Calculated properties

LDA predicts that a neutral Fr-on-Tl antisite defect in Fr4TlF5 (I4, No. 79) (40-atom supercell, elemental reference states) (remark: doubtful: it includes the strain energy of another functional's geometry) has an energy of formation of -2.16 eV. optPBE-vdW predicts that In substituting for Ge in A15 Mo3Ge (Pm-3n) (1 in 8) (remark: doubtful: the average over energy may be far from the value at the Fermi level itself, and can even change the other way) has a density of states N(E) averaged over approximately E_F ± 0.4 eV of 0.539 states/eV per atom.